Crystal & Symmetry & System & Theory & Remark & Result \\
\hline
oxygen monovacancy in the near-interface region of nitrogen-incorporated SiO2 on the 4H-SiC polar faces & - & 0.4 Å into the amorphous SiO2 from interface 1, the Si face, (0001), of 4H-SiC against nitrided SiO2, total charge 0, reaction: Si-Si + HF → Si-F + H-Si & r²SCAN + harmonic transition-state theory & one path at one site in one model; may include a change elsewhere in the stack; only H's modes are counted; no tunnelling; not checked against measurements & k_f,H/k_f,D at 125 °C 4.2; k_f,H/k_f,D at 400 °C 2.5; reverse-rate isotope ratio, H over D, at T = 125 °C 2.5; reverse-rate isotope ratio, H over D, at T = 400 °C 1.9 \\
a-InGaO (In:Ga = 3:1) & - & In atom (bonded to 6 O at 2.11 to 2.34 Å), quenched, defect-free, sample ID 8 & LAK on r²SCAN geometries & such values missed their lab check, which had only other elements; a learned potential made the glass & C_Q (e²qQ/h) of ¹¹⁵In 185 MHz \\
alpha-Al2O3 & R-3c & Ga on Al's site next to interstitial H, net spin 0 μB at charge +1 and 1 μB at charge 0, in a metastable form at charge +1 & DD-r²SCAN & one charge is never the lowest (negative U); one vibration describes it poorly; such values missed their lab check & S (q = +1, from the q = 0 geometry) 29; effective phonon energy at charge +1, +1/0 configuration coordinate 171 meV; effective phonon energy at charge 0, +1/0 configuration coordinate 72 meV \\
amorphous indium gallium zinc oxide with an atomic ratio of In:Ga:Zn = 1:1:2 & - & Zn atom (neighbours O at 1.92, 1.95, 2.02 and 2.17 Å; nearest metal Ga at 2.75 Å; 2.46 Å from the defect) at interstitial H (charge +1; as a hydroxyl; nearest metals Zn at 2.5 Å, Zn at 2.5 Å, In at 2.7 Å, In at 2.7 Å and In at 2.7 Å) & r²SCAN & not checked against measurements; a learned potential made the glass; includes a lasting rearrangement of the glass; without the cell's charged background, about 0.2 eV higher per unit of positive charge; with the core hole its sign may differ & initial-state ΔBE(Zn 1s) vs. the Zn mean in the defect-free film -0.10 eV; initial-state ΔBE(Zn 1s) vs. the same atom without the defect 0.61 eV \\
diamond-cubic germanium & - & Hg at a substitutional site (HgGe), at the measured lattice, charge -1, spin 1/2, about Cs symmetry, nucleus: Ge with 3 Ge at 2.42 to 2.45 Å and 1 Hg at 2.51 Å, 4.1 Å from the atom with the most spin, mean of 2 alike & r²SCAN on HSE06 geometries & probably depends on the cell's size; sensitive to the k-mesh; the isotropic part lacks core polarization & isotropic hyperfine coupling A_iso of the ⁷³Ge nucleus -5.47 MHz; anisotropic ⁷³Ge hyperfine coupling constant b (A∥ = a + 2b) -2.24 MHz \\
hexagonal vanadium aluminium carbide (V2AlC) & P6_3/mmc, #194 & diffusion of interstitial Mn & r²SCAN & - & m_Mn, lowest-energy state 2.40 Bohr magnetons; relaxation volume in the lowest-energy state 14.1 Å^3; d_min(Mn-Al) in the lowest-energy configuration 2.18 Å; d_min(Mn-V) in the lowest-energy configuration 2.45 Å \\
Dy2O3 & Ia-3, cubic & Pb dopant on a Dy site, Wyckoff 8a site with 6 O neighbours, mean distance 2.28 Å, chemical potentials set to the elemental phases & HSE06 & the guest's 4f shell is frozen; not checked against measurements & midgap formation energy 7.48 eV; preferred defect charge q with the electron chemical potential at mid-gap -1 e; formation energy (charge +1, Fermi level at VBM) 4.80 eV; formation energy (charge -1, Fermi level at VBM) 10.21 eV \\
*Al(CH3)2F → *Al(CH3)2 + *F over Rh(100) & - & - & harmonic transition-state theory on r²SCAN+rVV10//rev-vdW-DF2 & the same calculation in rev-vdW-DF2 missed its lab check on barriers; only an estimate, as no saddle converged; a reactant or product has no intact minimum & common logarithm of the rate constant of the back reaction in s⁻¹ per site, at 300 °C and unit coverages 7.9 \\
reaction PtF6* → PtF5* + F* on Si-terminated PtSi(011) (axes b < a < c) precovered with 5.1 F per nm² & - & 1.58 nm² surface supercell & harmonic transition-state theory on optB88-vdW//rev-vdW-DF2 & the same calculation in rev-vdW-DF2 missed its lab check on clean surfaces' barriers; the surface itself rearranges; an adsorbed state may be short-lived; the barrier may be too high, as the path starts above the reactants' lowest state; the layer rearranges into a higher form than its reference, and a lower one may exist; a lower path, on which other bonds change too, may exist; may be too fast, as any rise to the separated fragments isn't counted; further bonds break past the saddle & log10 k_fwd (s⁻¹) at 200 °C 9.2; log10 k_fwd (s⁻¹) at 300 °C 9.9; log10 k_fwd (s⁻¹) at 400 °C 10.4 \\
dehydrated amorphous SiO2 surface exposing strained silicon atoms and bearing 1.4 free OH groups per square nanometer & - & intact adsorbed Sn(NMe2)4, adsorbed at an areal density of 0.69/nm² & r²SCAN on r²SCAN+rVV10 geometries & one small patch, and a learned potential made the glass; the surface is metastable, as it has a lower form & change in the vacuum energy level from the adsorbate-free to the adsorbate-covered surface -1.40 eV \\
*CH3C(CH2)OH → *CH3C(CH)OH + *H on NiAl(100) (Al-terminated) & - & - & RPBE//rev-vdW-DF2 & further bonds break past the saddle & barrier height from the adsorbed reactant to the transition state 1.55 eV; saddle-point energy with respect to the gaseous reactant 0.23 eV \\
amorphous In-Ga-Zn oxide (In:Ga:Zn = 4:2:3) & - & O atom (neighbours Ga at 1.88 Å (which has 4 O), Ga at 1.97 Å (2 O), In at 2.12 Å (5 O), Zn at 2.31 Å (4 O); 2.64 Å from the defect) at an O vacancy holding one H (charge 0; as H on metal; the missing O was bonded to 1 In, 1 Ga and 1 Zn; nearest metals Ga at 2.1 Å, Zn at 2.2 Å, In at 2.5 Å, Zn at 3.0 Å and Zn at 3.5 Å) & LAK on r²SCAN geometries & not checked against measurements; a learned potential made the glass; it may ionize in a larger cell; this form is never the stable one in HSE06 & Fermi contact coupling A_iso of ¹⁷O -39.3 MHz; ¹⁷O hyperfine principal value (smallest in magnitude) -29.9 MHz; ¹⁷O hyperfine coupling A_yy (intermediate-magnitude principal value) -30.2 MHz; ¹⁷O HFC tensor principal value of greatest magnitude -57.8 MHz \\
amorphous In-Zn oxide (In:Zn = 1:5) & - & Zn atom (bonded to 4 O; 3.92 Å from the defect) at interstitial H (charge -1; as H on metal; nearest metals In at 1.8 Å, Zn at 1.8 Å, Zn at 2.8 Å, Zn at 2.9 Å and Zn at 3.0 Å) & HSE06 on r²SCAN geometries & such values missed their lab check; a learned potential made the glass; usually not the lowest form at this charge & C_Q(⁶⁷Zn) -22.8 MHz \\
InAlP2 (P-4m2) with 6.25% of the P sites occupied by C (1.4×10²¹ cm⁻³) & - & neutral dopants arranged periodically in an ordered alloy, fixed undoped r2SCAN cell, without spin-orbit interaction & HSE06 on r²SCAN geometries & not checked against measurements & conduction valley energy at k = 0.21·Z (from Γ) relative to the CBM in the undoped host 0.136 eV; Δ(E_valley − E_CBM) on doping for the conduction valley at fraction 0.21 from Γ toward Z -0.074 eV; undoped-host energy of the conduction-band valley at R measured from the conduction band minimum 0.327 eV; variation with doping of E_c,R − E_CBM -0.061 eV \\
gaseous AsMe2(NHMe) & - & name: dimethyl(methylamino)arsine & binary-encounter-Bethe (BEB) theory on G0W0 levels//ωB97X-D3(BJ) & not checked against measurements & energy of the electron-impact ionisation cross-section maximum 68 eV \\
amorphous In-Zn oxide (In:Zn = 1:3) & - & O atom (bonded to 3 In; 3.06 Å from the defect) at an O vacancy with one H 2.4 Å away (charge -1; as H on metal; the missing O was bonded to 1 In and 3 Zn; the metals nearest to the vacant site are In at 1.7 Å, Zn at 1.8 Å, Zn at 2.0 Å, Zn at 2.3 Å and In at 3.3 Å) & r²SCAN & not checked against measurements; a learned potential made the glass; it may ionize in a larger cell; metals trap two of the electrons, and in HSE06 such forms are almost never as stable as charge +1; without the cell's charged background, about 0.2 eV higher per unit of positive charge; with the core hole its sign may differ & initial-state ΔBE(O 1s) vs. the O mean in the defect-free film -0.28 eV; initial-state ΔBE(O 1s) vs. the same atom without the defect 0.03 eV \\
exchange reaction ZrF4(g) + BCl3(g) → ZrClF3(g) + BCl2F(g) & - & - & CCSD(T)//ωB97X-D3(BJ) & not checked against measurements; its basis overbinds saddles with such heavy atoms, so the barrier is probably too low & singlet TS enthalpy at 298 K with respect to the isolated reactants (step 1 of 2) -11.3 kJ/mol \\
non-polar orthorhombic (Pbcn) HfO2 with C on 3.12% of the anion sites and compensating vacancies on 3.12% of the O sites & - & Hf32C2O60 cell at its equilibrium lattice parameters & r²SCAN+rVV10 & not checked against measurements & shortest axis of the pseudocubic unit cell 4.968 Å; intermediate axis length of the pseudocubic unit cell 5.209 Å; longest pseudocubic lattice parameter 5.661 Å \\
orthorhombic MgZnO2 & Pmc2_1, #26 & Pb replacing Zn (PbZn), ordered phase of the alloy & G₀W₀@r²SCAN + r²SCAN relaxation energies & spin-orbit coupling matters here, and is left out; the host's gap may be too narrow; not converged with the cell's size; not checked against measurements & (+1/0) donor level above the valence band 2.45 eV \\
first reaction intermediate as aqueous H2O2 oxidizes the Ga-P bond of Ga(OH)2(H2O)-PH2 (a GaP cluster model) & - & 4 further explicit waters, etchant at 1 mol/L, multistep oxidation; at this point: with the bond whole and a new group other than water on the metal & B3LYP-D4/C-PCM & - & internuclear distance of the scissile Ga–P bond to the leaving group 2.331 Å \\
amorphous indium gallium zinc oxide with an atomic ratio of In:Ga:Zn = 1:3:6 & - & Zn atom (bonded to 4 O; 3.56 Å from the defect) at an O vacancy holding two H (charge +2; as one H on metal and a hydroxyl; the missing O was bonded to 4 Zn; nearest metals Zn at 1.8 Å, Zn at 2.1 Å, Zn at 2.7 Å, Zn at 2.9 Å and Ga at 3.5 Å) & HSE06 on r²SCAN geometries & such values missed their lab check; a learned potential made the glass & C_Q(⁶⁷Zn) 17.4 MHz \\
rutile titanium(IV) oxide & P4_2/mnm, #136 & Ru replacing Ti (RuTi), charge +3, spin 1/2, about Cs symmetry, nucleus: Ru with 6 O at 1.74 to 2.13 Å, part of the defect and with the most spin & r²SCAN on HSE06 geometries & - & spin density integrated over the atom's Voronoi cell 0.699 electrons \\
β-gallia & - & Cl-N pair (ClO–NO), charge +1, spin 1/2, on the O site with 3 Ga at a mean 1.91 Å and the O site with 3 Ga at a mean 1.87 Å, about C1 symmetry, nucleus: O with 3 Ga at 1.84 to 1.97 Å, 2.67 Å from the atom with the most spin & DD-PBE0 on HSE06 geometries & - & ¹⁷O A_iso -22.1 MHz; anisotropic ¹⁷O hyperfine coupling constant b (A∥ = a + 2b) -9.40 MHz; nuclear quadrupole coupling constant of ¹⁷O 5.46 MHz; spin density integrated over the atom's Voronoi cell 0.053 electrons \\
TaN (WC-type), (10-11) twin boundary, Si on Ta site & - & substitutional at the most compressed Ta site, one solute per 0.90 nm² & r²SCAN & not checked against measurements & ΔE_seg from a substitutional site in bulk TaN (negative = attractive) -0.02 eV \\
zinc-blende AlP & F-43m & interstitial Ag & r²SCAN with HSE06 band edges + a hydrogenic model with r²SCAN's band mass & a lower state may be missing; less sure for a partly filled d or f shell & (+1/0) donor level above the valence band 2.23 eV; (+1/0) donor level below the conduction band 0.05 eV \\
2H-aluminium nitride & - & Sc-vacancy pair (ScAl–VAl), spin-polarized, total moment 2 μB at charge state +1 and 3 μB at charge state 0, not the lowest-energy structure but a metastable one at charge state 0 & DD-r²SCAN & the spin is unsure; may be a broken-symmetry spin state; the pair isn't bound at some charges & mass-weighted lattice relaxation ΔQ between the +1 and 0 charge states 1.50 amu^½ Å; largest single-atom relaxation between charge states +1 and 0 0.17 Å \\
amorphous indium gallium zinc oxide with an atomic ratio of In:Ga:Zn = 3:2:1 & - & O atom (bonded to 1 In, 1 Ga and 2 Zn; 3.08 Å from the defect) at interstitial H (charge +1; as a hydroxyl; nearest metals In at 2.3 Å, In at 2.5 Å, In at 2.6 Å, Zn at 2.7 Å and In at 2.8 Å) & LAK on r²SCAN geometries & such values missed their lab check; a learned potential made the glass & ¹⁷O NMR quadrupolar coupling parameter C_Q 2.29 MHz \\
ferroelectric orthorhombic hafnium dioxide & - & Si-Ti pair (SiHf–TiHf), charge -3, spin 3/2, about C1 symmetry, nucleus: O with 3 Hf at 2.08 to 2.14 Å, 5.76 Å from the atom with the most spin & r²SCAN on HSE06 geometries & a state with opposed spins is lower; the ground state is unsure; the electron may be partly the host's own; in a test radical the isotropic part was over 25% off the all-electron value & ¹⁷O A_iso -15.7 MHz; anisotropic ¹⁷O hyperfine coupling constant b (A∥ = a + 2b) -1.41 MHz \\
rock salt Al0.67Sc0.33N with C on 2.08% of the anion sites and O on 2.08% of the anion sites & - & stress-free, one quasi-random Al32Sc16CN46O cell & r²SCAN+rVV10 & the same calculation in HSE06 missed its lab check & computed VBM–CBM gap (counting any defect levels) 1.65 eV \\
Zn2SnO4 (P4122) with Hf on 12.5% of the Zn sites (3.1×10²¹ cm⁻³) & - & periodic array of neutral dopants, site beside 6 O, at the undoped r2SCAN lattice, site symmetry 1, no spin-orbit coupling & TASK on r²SCAN geometries & not checked against measurements; another form is close in energy, and other methods may prefer it & computed average energy of the next-to-lowest dopant band within the band gap, referenced to the valence-band maximum 2.64 eV; computed second-lowest gap impurity band minimum relative to the VBM 1.86 eV; computed top of the second-lowest impurity band in the gap above the valence band edge 3.00 eV; filling of the second-lowest impurity band in the gap 100 %; second-lowest in-gap impurity-band weight on Hf 2 %; Hf neighbor projection of the second-lowest in-gap impurity band 40 % \\
Ti(OiPr)4 adsorbed on hydroxylated rutile SnO2(110), with 4.7 terminal OH and 4.7 bridging OH per nm² & - & adsorbed without dissociation, 0.58/nm² & r²SCAN+rVV10 & at best metastable, as a reacted form is lower in r2SCAN+rVV10 & closest bonding distance of adsorbate Ti to surface O 2.23 Å; shortest O-H···O hydrogen bond length, from surface H to acceptor O 1.40 Å; largest Δd(Ti-O) on adsorption 0.103 Å; largest Δd(C-O) on adsorption 0.028 Å \\
[Cu(C5H7O2)2]− in water & - & distorted trigonal planar, singlet, ligand bound by 1 C and 2 carbonyl O; ligand, in any protonation state: acetylacetonate & ωB97M-V/SMD//B3LYP-D4 with no outer waters & - & Wiberg bond order of the Cu–O bond to the ligand's carbonyl group 0.15; WBI(Cu–C_ligand) 0.14 \\